First-principles data

At the PET-MAD-S 1.6 (machine-learned potential) level, tetragonal Zr2AgIn (space group P4/mmm, No. 123) shows a shear modulus (Hill average) of 34.64 GPa, a Young's modulus (Hill average) of 92.58 GPa, an elastic constant C11 of 120.6 GPa, an elastic constant C12 of 78.83 GPa, an elastic constant C13 of 82.50 GPa and an elastic constant C33 of 119.9 GPa.

At the PET-OMAD-S (machine-learned potential) level, cubic hafnium monosilicide (space group Fm-3m, No. 225) shows a shear modulus (Hill average) of 48.27 GPa, a Young's modulus (Hill average) of 127.8 GPa, an elastic constant C11 of 311.9 GPa, an elastic constant C12 of 25.71 GPa, an elastic constant C44 of 18.41 GPa and a Poisson's ratio (Hill average) of 0.324.

According to MACE-MPA-0 (machine-learned potential), orthorhombic ScNiPt4 (space group Cmmm, No. 65) has a shear modulus (Hill average) of 56.67 GPa, a Young's modulus (Hill average) of 154.0 GPa, a highest zone-centre vibration of the computed cell of 269.5 cm⁻¹, a Poisson's ratio (Hill average) of 0.359, a longitudinal speed of sound in a polycrystal of 4.203 km/s and a transverse speed of sound in a polycrystal of 1.974 km/s.

At the rVV10 level, InGa5Te4S2 (space group Cm) shows a shear modulus (Hill average) of 13.53 GPa, a Young's modulus (Hill average) of 34.18 GPa and a Poisson's ratio (Hill average) of 0.263.

At the SevenNet-l3i5 (machine-learned potential) level, monoclinic MgBeCdSe3 (space group Cc, No. 9) shows a shear modulus (Hill average) of 20.49 GPa, a Young's modulus (Hill average) of 54.42 GPa, a highest zone-centre vibration of the computed cell of 485.0 cm⁻¹, an energy of mixing from Be2CdSe3 and Mg2CdSe3 in the Cc structure of 2.430 meV/atom, a Poisson's ratio (Hill average) of 0.328 and a longitudinal speed of sound in a polycrystal of 4.272 km/s.

At the PET-OMAD-S (machine-learned potential) level, orthorhombic IrIn3 (space group Cmcm, No. 63) shows a shear modulus (Hill average) of 36.94 GPa, a Young's modulus (Hill average) of 98.36 GPa, a Poisson's ratio (Hill average) of 0.331, a longitudinal speed of sound in a polycrystal of 3.668 km/s, a transverse speed of sound in a polycrystal of 1.842 km/s and an elastic Debye temperature of 224.9 K.

At the PET-OMAD-S (machine-learned potential) level, orthorhombic TaWMo2 (space group Immm, No. 71) shows a shear modulus (Hill average) of 90.37 GPa, a Young's modulus (Hill average) of 241.8 GPa, a Poisson's ratio (Hill average) of 0.338, a longitudinal speed of sound in a polycrystal of 5.046 km/s, a transverse speed of sound in a polycrystal of 2.497 km/s and an elastic Debye temperature of 331.5 K.

According to EAM (force field), tetragonal MgPt5Ag2 (space group I4/mmm, No. 139) has a shear modulus (Hill average) of 52.42 GPa, a Young's modulus (Hill average) of 145.0 GPa, an elastic constant C11 of 265.4 GPa, an elastic constant C12 of 198.0 GPa, an elastic constant C13 of 180.8 GPa and an elastic constant C33 of 221.9 GPa.

At the MACE-MPA-0 (machine-learned potential) level, monoclinic Y2C3N6 (space group C2/m, No. 12) shows a shear modulus (Hill average) of 41.92 GPa, a Young's modulus (Hill average) of 111.9 GPa and a Poisson's ratio (Hill average) of 0.335.

According to PET-OMat-S (machine-learned potential), Rh4PtAl5 (space group P4/mmm) has a shear modulus (Hill average) of 60.46 GPa, a Young's modulus (Hill average) of 163.8 GPa, an elastic constant C11 of 270.5 GPa, an elastic constant C12 of 118.2 GPa, an elastic constant C13 of 176.8 GPa and an elastic constant C33 of 202.2 GPa.

According to PET-OMat-S (machine-learned potential), Pb4Cd2S3Se3 (space group C2/m) has a shear modulus (Hill average) of 21.23 GPa, a Young's modulus (Hill average) of 56.05 GPa, a Poisson's ratio (Hill average) of 0.320, a longitudinal speed of sound in a polycrystal of 3.324 km/s, a transverse speed of sound in a polycrystal of 1.710 km/s and an elastic Debye temperature of 191.4 K.

At the HSE06 level, rhombohedral Li2MgCoF6 (space group R3, No. 146) shows a shear modulus (Hill average) of 40.87 GPa, a Young's modulus (Hill average) of 104.4 GPa, an elastic constant C11 of 135.9 GPa, an elastic constant C12 of 52.59 GPa, an elastic constant C13 of 49.29 GPa and an elastic constant C33 of 129.4 GPa.

According to MACE-MPA-0 (machine-learned potential), triclinic ordered Sn0.5GeSi0.5C (space group P1, No. 1) (remark: doubtful: it relaxed to a cell whose proportions differ from the given one's by over 8%) has a shear modulus (Hill average) of 29.26 GPa, a Young's modulus (Hill average) of 77.74 GPa, a highest zone-centre vibration of the computed cell of 812.4 cm⁻¹, an energy of mixing from Ge3SiC2 and Sn3SiC2 in the Cm structure of 8.429 meV/atom, a Poisson's ratio (Hill average) of 0.328 and a longitudinal speed of sound in a polycrystal of 4.638 km/s.

At the PBEsol level, monoclinic Cs2CaZn2S4 (space group C2/m, No. 12) shows a shear modulus (Hill average) of 19.88 GPa, a Young's modulus (Hill average) of 49.50 GPa, a Poisson's ratio (Hill average) of 0.245, a longitudinal speed of sound in a polycrystal of 3.804 km/s, a transverse speed of sound in a polycrystal of 2.210 km/s and an elastic Debye temperature of 247.7 K.

According to MACE-MPA-0 (machine-learned potential), rhombohedral FeCo3Ni3 (space group R3m, No. 160) has a shear modulus (Hill average) of 91.21 GPa, a Young's modulus (Hill average) of 236.3 GPa, an elastic constant C11 of 340.7 GPa, an elastic constant C12 of 130.8 GPa, an elastic constant C13 of 103.0 GPa and an elastic constant C33 of 374.9 GPa.

At the HSE06 level, CsLiCdO2 (space group C2/m) shows a shear modulus (Hill average) of 16.34 GPa, a Young's modulus (Hill average) of 43.87 GPa, a Poisson's ratio (Hill average) of 0.342, a longitudinal speed of sound in a polycrystal of 3.555 km/s, a transverse speed of sound in a polycrystal of 1.741 km/s and an elastic Debye temperature of 224.2 K.

According to PET-OMAD-S (machine-learned potential), tetragonal ordered BaMgAl0.75Ga0.25 (space group I4mm, No. 107) has a shear modulus (Hill average) of 11.99 GPa, a Young's modulus (Hill average) of 30.81 GPa, a highest zone-centre vibration of the computed cell of 232.4 cm⁻¹, an energy of mixing from BaMgGa and BaMgAl in the P4/nmm structure of 1.54 meV/atom, a Poisson's ratio (Hill average) of 0.285 and a longitudinal speed of sound in a polycrystal of 3.334 km/s.

According to PET-MAD-S 1.6 (machine-learned potential), rhombohedral Ag8Cu (space group R-3, No. 148) has a shear modulus (Hill average) of 31.67 GPa, a Young's modulus (Hill average) of 85.08 GPa, an elastic constant C11 of 146.5 GPa, an elastic constant C12 of 68.25 GPa, an elastic constant C13 of 58.30 GPa and an elastic constant C33 of 151.6 GPa.

According to SevenNet-0 (machine-learned potential), orthorhombic ordered Al0.75In1.25O3 (space group Imm2, No. 44) has a shear modulus (Hill average) of 40.74 GPa, a Young's modulus (Hill average) of 111.7 GPa, a highest zone-centre vibration of the computed cell of 795.8 cm⁻¹, a Poisson's ratio (Hill average) of 0.371, a longitudinal speed of sound in a polycrystal of 5.857 km/s and a transverse speed of sound in a polycrystal of 2.651 km/s.

According to MACE-MPA-0 (machine-learned potential), rhombohedral Ir2CuAl4 (space group R-3m, No. 166) has a shear modulus (Hill average) of 55.63 GPa, a Young's modulus (Hill average) of 149.9 GPa, an elastic constant C11 of 273.2 GPa, an elastic constant C12 of 129.4 GPa, an elastic constant C13 of 105.1 GPa and an elastic constant C33 of 250.9 GPa.

According to PET-OMat-S (machine-learned potential), monoclinic ordered Mg0.5Zn0.5Ga2Se3Te (space group C2, No. 5) has a shear modulus (Hill average) of 20.21 GPa, a Young's modulus (Hill average) of 50.31 GPa, a highest zone-centre vibration of the computed cell of 287.8 cm⁻¹, an energy of mixing from MgGa2Se3Te and ZnGa2Se3Te in the C2 structure of 15.15 meV/atom, a Poisson's ratio (Hill average) of 0.245 and a longitudinal speed of sound in a polycrystal of 3.551 km/s.

At the PET-OMat-S (machine-learned potential) level, monoclinic ordered Ta0.5Nb2.5Te4 (space group Pm, No. 6) shows a shear modulus (Hill average) of 33.44 GPa, a Young's modulus (Hill average) of 84.31 GPa, a highest zone-centre vibration of the computed cell of 239.7 cm⁻¹, an energy of mixing from Nb3Te4 and Ta3Te4 in the P63/m structure of 0.143 meV/atom, a Poisson's ratio (Hill average) of 0.261 and a longitudinal speed of sound in a polycrystal of 3.728 km/s.

According to MACE-MPA-0 (machine-learned potential), K3AuBr2 (space group Immm) has a shear modulus (Hill average) of 6.77 GPa, a Young's modulus (Hill average) of 17.61 GPa, a Poisson's ratio (Hill average) of 0.300, a longitudinal speed of sound in a polycrystal of 2.615 km/s, a transverse speed of sound in a polycrystal of 1.397 km/s and an elastic Debye temperature of 138.4 K.

At the PET-OMat-S (machine-learned potential) level, monoclinic ordered Sn0.5Si0.25Ge0.25N (space group Cm, No. 8) shows a shear modulus (Hill average) of 81.40 GPa, a Young's modulus (Hill average) of 196.2 GPa, a highest zone-centre vibration of the computed cell of 845.0 cm⁻¹, an energy of mixing from SnGeN2 and SnSiN2 in the Ima2 structure of 1.622 meV/atom, a Poisson's ratio (Hill average) of 0.205 and a longitudinal speed of sound in a polycrystal of 6.050 km/s.